Computed values

[DFT-PBEsol] BaMg3(0001) (P6_3/mmc, hexagonal), d_slab = 8.1 Å (remark: doubtful): N(E) within ~0.2 eV of EF = 1.103 states/eV per atom
[DFT-HSE06] Nb3N (Pnma, orthorhombic), Hf at the Nb position (14-fold site), on 1 of 24 sublattice sites: N(E) within ~0.4 eV of EF = 0.370 states/eV per atom
[DFT-HSE06] NbPd5Al (P4/mmm, tetragonal), neutral interstitial Al, vs. pure elements, 28 atoms/cell (remark: doubtful: it includes the strain energy of another functional's geometry): formation energy = -0.41 eV
[PET-MAD-S 1.6 (machine-learned potential)] Ti3InN (Cmmm, orthorhombic), neutral interstitial N, vs. pure elements, 30 atoms/cell: formation energy = -1.62 eV